ωB97M-V//ωB97X-D3(BJ) predicts that gaseous Mo(iPrCp)2H2 (name: dihydridobis(isopropylcyclopentadienyl)molybdenum) (remark: not checked against measurements; the ion is at best metastable) has an adiabatic electron affinity of -0.41 eV and an anion vertical detachment energy of 0.64 eV.